DFT results

transition-state theory on optB88-vdW//r²SCAN+rVV10 gives the reaction C6H15Si* + H2O → C6H16OSi + H* at a full inhibitor layer of butyl(dimethylamino)dimethylsilane (bound by SiMe2(nBu)(NMe2) + H* → SiC6H15* + C2H7N; 2.5 per nm²) on non-crystalline HfO2 with 6.7 surface OH groups per square nanometer (surface cell area 1.19 nm², p = 10 Pa) (remark: r2SCAN+rVV10 missed its lab check on layers' densities and losses; one patch of a glass that a learned potential made; other bonds change too; the loss may only thin the layer; the saddle may be that of another motion; with estimated vibrations) a log10 of the net rate per site in s⁻¹, ignoring competing reactions (150 °C) of -7.2, a log10 of the net rate per site in s⁻¹, ignoring competing reactions (250 °C) of -4.2, a log10 of the net rate per site in s⁻¹, ignoring competing reactions (350 °C) of -2.3 and a log10 of the net rate per site in s⁻¹, ignoring competing reactions (450 °C) of -1.1.
transition-state theory on r²SCAN+rVV10 gives the reaction [C2H3O2]* + Ru(PhEt)(Et-chd) → [C2H3O2]Ru(PhEt)* + Et-chd (Ru(PhEt)(Et-chd) = (1-ethyl-1,4-cyclohexadiene)(ethylbenzene)ruthenium) at a full inhibitor layer of acetic acid (bound by AcOH + OH* → C2H3O2* + H2O; 0.7 per nm²) on methylated amorphous SiO2 as a model for SiOCH, with 2.8 Si–CH3 nm⁻² and 1.4 OH nm⁻² (surface cell area 1.45 nm², p = 10 Pa) (remark: not checked against measurements; no saddle was found; one patch of a glass that a learned potential made; the products lie above the transition state; the slab may have a lower form; with estimated vibrations) a log10 of the reaction probability per collision (250 °C) of -25.4.
r²SCAN+rVV10 predicts that the reaction MoO2(acac)2 → C10H13MoO6* + H* (by C-H scission; MoO2(acac)2 = bis(acetylacetonato)dioxomolybdenum) at a full inhibitor layer of (dimethylamino)trimethylsilane (bound by SiMe3(NMe2) → SiC5H14N* + ½ H2; 2.0 per nm²) on bare W(110) (1.48 nm² cell) has a Bader charge of the reacting W atom at the transition state of 0.08 e, a Bader charge of the reacting C atom at the transition state of -0.11 e and a Bader charge of the reacting H atom at the transition state of -0.19 e.
RPBE//r²SCAN+rVV10 predicts that TiBr4 adsorbed on bare (100) face of TiN (cell footprint 1.16 nm²) (remark: not checked against measurements) has a molecular adsorption energy (negative if bound) of -1.94 eV.
rev-vdW-DF2//r²SCAN+rVV10 gives the reaction [C2H3O2]* + CoCp(CO)2 → [C2H3O2]Co(C5H5)(CO)* + CO (CoCp(CO)2 = dicarbonyl(cyclopentadienyl)cobalt) at a full inhibitor layer of acetic acid (bound by AcOH → C2H3O2* + ½ H2; 6.7 per nm²) on Cu (111), bare (cell footprint 1.48 nm²) (remark: not checked against measurements) a reaction energy (from the separated reactants to the adsorbed products) of 1.27 eV and a reaction energy (from the separated reactants to the separated products) of 1.39 eV.
r²SCAN+rVV10 gives the reaction Ru(acac)3 → Ru(acac)2* + acac* (Ru(acac)3 = tris(acetylacetonato)ruthenium) at a full inhibitor layer of bis(dimethylamino)dimethylsilane (bound by SiMe2(NMe2)2 → SiC6H17N2* + ½ H2; 1.9 per nm²) on Ru (0001), bare (cell footprint 1.57 nm²) (remark: not checked against measurements; a structure isn't fully relaxed; a surface atom is drawn up, over an unknown barrier; from a constrained structure, not a true saddle) a transition-state energy (relative to the separated reactants) of 4.60 eV, an activation barrier (from the adsorbed state) of 5.68 eV and a shift of the transition-state energy by the inhibitor (inhibited less uninhibited surface, each at its best site) of 8.59 eV.